TiVAl2 (space group P4/mmm) by r²SCAN -> formation energy from the elements -0.37 eV atom⁻¹
Hf2PbSrO6 (space group P4/mmm) by LDA (remark: doubtful: it includes the strain energy of another functional's geometry) -> formation energy from the elements -3.23 eV atom⁻¹
Mo4S7Se (space group Cm) by r²SCAN (remark: doubtful: it includes the strain energy of another functional's geometry) -> formation energy from the elements -0.95 eV atom⁻¹
HgMgSe2 (space group R3m) by GGA-PBEsol -> formation energy from the elements -0.69 eV atom⁻¹
ZnCdMg2O4 (space group Pm) by GGA-PBE (remark: doubtful: it includes the strain energy of another functional's geometry) -> formation energy from the elements -1.89 eV atom⁻¹
Ga3In2PSb4 (space group R3m) by WC -> formation energy from the elements -0.07 eV atom⁻¹
Rb2Ge2Cl3Br3 (space group P-4m2) by PET-OMAD-S (machine-learned potential) -> formation energy from the elements -1.26 eV atom⁻¹
HfZr2Sr3O9 (space group P4/mmm) by GGA-PBE -> formation energy from the elements -3.31 eV atom⁻¹
WHfO5 (space group Pmma) by revPBE (remark: doubtful: it includes the strain energy of another functional's geometry) -> formation energy from the elements -2.42 eV atom⁻¹
Bi3Al2In (space group P3m1) by rVV10 -> formation energy from the elements 0.20 eV atom⁻¹
TiTa2HfSi4 (space group R3m) by GGA-PBEsol -> formation energy from the elements -0.32 eV atom⁻¹
ZrSSe (space group P3m1) by GGA-PBE (remark: doubtful: it includes the strain energy of another functional's geometry) -> formation energy from the elements -1.45 eV atom⁻¹
AlB3P4 (space group C2/m) by PET-OMat-S (machine-learned potential) (remark: doubtful: it includes the strain energy of another functional's geometry) -> formation energy from the elements 0.02 eV atom⁻¹
Ga2Co3Dy (space group P6/mmm) by GGA-PBE -> formation energy from the elements -0.37 eV atom⁻¹
MoTi3Si8 (space group C222) by SevenNet-l3i5 (machine-learned potential) -> formation energy from the elements -0.57 eV atom⁻¹
ZrRuPb2O6 (space group I4/m) by PW91 (remark: doubtful: it includes the strain energy of another functional's geometry) -> formation energy from the elements -1.75 eV atom⁻¹
CuKAs (space group P63/mmc) by revPBE (remark: doubtful: it includes the strain energy of another functional's geometry) -> formation energy from the elements -0.21 eV atom⁻¹
AgS (space group F-43m) by LDA -> formation energy from the elements 0.07 eV atom⁻¹
TaTi2HfSi4 (space group Pmmm) by GGA-PBE -> formation energy from the elements -0.43 eV atom⁻¹
Pt3IrGe4 (space group Pm) by GGA-PBEsol -> formation energy from the elements -0.50 eV atom⁻¹
cubic tungsten trioxide by GGA-PBE -> formation energy from the elements -2.13 eV atom⁻¹; vs experimental value: formation enthalpy -843 kJ/mol (ReO3 type)
monoclinic Nb6C5 (space group C2/m) by PET-OMAD-S (machine-learned potential) -> formation energy from the elements -0.70 eV atom⁻¹
ZnCd3O4 (space group P1) by GGA-PBE (remark: doubtful: the cells may differ in a second way, such as a distortion that only some of them made, so their differences needn't come from the stated change) -> formation energy from the elements -1.05 eV atom⁻¹
colquiriite LiCAF by LDA (remark: doubtful: it includes the strain energy of another functional's geometry) -> formation energy from the elements -3.78 eV atom⁻¹